First-principles data

Crystal & Space group & Functional & Remark & Formation energy per atom [eV atom⁻¹] & observed \\
\hline
VRe & Pm-3m & LDA & - & -0.35 & - \\
Ti6FeRuRh4 & I4/mmm & OFR2 & doubtful: it includes the strain energy of another functional's geometry & -0.69 & - \\
Cs2Rb2TeHI & Imm2 & PET-MAD-S 1.6+D3(BJ) (machine-learned potential) & - & -1.15 & - \\
NaSrIrH6 & F-43m & PBEsol & - & -0.60 & - \\
ordered YMo0.5W0.5O4 & C2 & PBEsol & - & -2.76 & - \\
YAl2B2N5 & Imm2 & r2SCAN & - & -1.02 & - \\
AlB2-type NbB2 & - & r2SCAN & - & -0.76 & formation enthalpy = -246.9 kJ/mol (hexagonal) \\
PdRh2Ga3 & P4/mmm & HSE06 & - & -0.85 & - \\
TiCo3Ga4 & P4/mmm & LDA & doubtful: it includes the strain energy of another functional's geometry & -0.36 & - \\
Mg2Hg5STe6 & R3m & r2SCAN & - & -0.45 & - \\
BiSbTe2Br2 & Pm & vdW-DF3-opt2 & - & -0.55 & - \\
Ru5Pt3 & Amm2 & r2SCAN & - & 0.07 & - \\